First-principles data

Crystal	Symmetry	System	experimental value	Method	Remark	Result
tetragonal SrGaBS4	P4/nbm	-	-	hybrid DFT (HSE06)	-	elastic constant C33 134.5 GPa; elastic constant C44 17.73 GPa; Poisson's ratio (Hill average) 0.269; longitudinal speed of sound in a polycrystal 4.728 km/s; transverse speed of sound in a polycrystal 2.659 km/s; elastic Debye temperature 310.5 K
orthorhombic Ga2AsSb	Pmn2_1	-	-	SCAN	-	volume 25.6 Å³/atom
InAl3AsSb3	Cm	-	-	hybrid DFT (HSE06)	-	shortest distance from In to its first shell of neighbours 2.760 Å; longest distance from In to its first shell of neighbours 2.807 Å
rhombohedral SrBi2SnO6	R3	-	-	DFT-PBEsol	-	mean electronic relative permittivity 5.693; long-wavelength refractive index (mean over directions) 2.386; birefringence (extraordinary less ordinary index) -0.087
trigonal PtTiNb2S8	P3m1	+2.4% biaxial strain in the (0001) plane, other dimensions held	-	rVV10	without LO-TO splitting	top optical phonon 354 cm-1
SrAu2AlSn	Imm2	-	-	PBEsol+D3	-	density of states within about 0.2 eV of the Fermi level 0.484 states/eV per atom
orthorhombic TaRuAgNi	Pmmm	-	-	BEEF-vdW	-	density of states within about 0.2 eV of the Fermi level 0.248 states/eV per atom; mean Fermi velocity 3.483 10⁵ m/s
trigonal Mg2HgZnS4	P3m1	-	-	LMBJ	-	calculated smallest direct gap 2.255 eV
cubic Pb2FeWO6	Fm-3m	-	-	PET-OMat-S (machine-learned potential)	-	volume 13.5 Å³/atom
tetragonal dimanganese antimonide	P4/nmm	-	formation enthalpy -7.8 kcal/mol, or -0.113 eV/atom (298 K)	PET-OMat-S (machine-learned potential)	not the ground state	energy of formation 0.06 eV/atom
Sc6SbAs2Se3	C2/m	-	-	PET-OMat-S (machine-learned potential)	-	lowest optical phonon at the zone centre (negative if imaginary) 74.32 cm⁻¹
rhombohedral In2Ga3AsBi4	R3m	-	-	vdW-DF-cx	-	density of states within about 0.2 eV of the Fermi level 0.171 states/eV per atom
triclinic ZnScInSSe3	P1	-	-	hybrid DFT (HSE06)	-	volume 27.4 Å³/atom
rhombohedral InAu2Sb	R-3m	-	-	PET-OMAD-S (machine-learned potential)	without LO-TO splitting	top optical phonon 132 cm-1
monoclinic YIn2AlN4	Pm	-	-	RS-DDH	-	calculated smallest direct gap 1.960 eV
monoclinic Ba2MgInAu4Zn4	C2/m	-	-	optB88-vdW	-	calculated band gap 0.00 eV